Simulation summary

Q: What does HSE06 give for K5AgAs2 in R-3m?
A: The effective mass of electrons is 0.20 m₀.